Computed values

With DFT (r2SCAN), we obtain for Sn7Co16Fe7LiP (F-43m) a formation energy from the elements of -0.09 eV/atom.
Calculations on HgBaSe2 (I4/mcm) with r2SCAN+rVV10 yield a mass per unit volume of 6.51 g/cm^3, a formation energy with respect to competing phases of 39 meV/atom and a cohesive energy of 3.42 eV/atom.
With r2SCANh, we obtain for Th7Ni2O12 (P-3m1) a mass per unit volume of 10.10 g/cm^3 and a formation energy with respect to competing phases of 40 meV/atom.
With hybrid DFT (HSE06), we obtain for Tl2WO6 (Pbcn) a formation energy from the elements of -1.24 eV/atom.
With DFT (r2SCAN), we obtain for BiSm2Sb (P-6m2) (spin polarisation off) a mass per unit volume of 8.00 g/cm^3 and a Fermi-level density of states of 0.13 per eV per atom.
Calculations on InSe (C2/m) with rev-vdW-DF2 yield a formation energy from the elements of -0.45 eV/atom. When InSe (phase not stated) is measured, the formation enthalpy is -0.6115 eV/atom (298.15 K).
Calculations on Ti3Au2La2O10 (Cmce) with hybrid DFT (HSE06) yield a mean atomic volume of 13.1 A^3/atom.
Calculations on RhAcGe3 (I4mm) with DFT (r2SCAN) yield a mass per unit volume of 8.79 g/cm^3, a cohesive energy of 4.89 eV/atom and a Fermi-level density of states of 0.315 per eV per atom.
With r2SCAN+rVV10, we obtain for Ca3NF3 (Pm-3m) a bulk modulus B0 of 84 GPa.
With DFT (r2SCAN), we obtain for AuMo2Ti (P4/mmm) a bulk modulus B0 of 204 GPa.
With hybrid DFT (HSE06), we obtain for Ta2Bi4O11 (P-1) a magnetic moment per atom of 0.00 μ_B/atom.
With DFT (r2SCAN), we obtain for the (10-10) face of ZrHf2CaN4 (P6_3/mmc) a specific surface energy of 1.80 J/m^2.
Calculations on a P(S) center in GaMgAgY3K3Se3S6 (P1) with r2SCAN, against HSE06's band edges yield an acceptor energy level EA measured from the top of the valence band of 0.82 eV and a depth of the deepest CTL from the closest band edge of 0.82 eV.
Calculations on WSrN2 (P6_3/mmc) with DFT (r2SCAN) yield a magnetic moment per atom of 0.00 μ_B/atom.
With DFT (r2SCAN), we obtain for Ni7FeN (Pmma) (remark: the magnetic order is undecided) a magnetic moment per atom of 0.00 μ_B/atom.
Calculations on LiCuZnGeS4 (I-4) with HSE06+D3 yield a theoretical energy gap of 2.61 eV.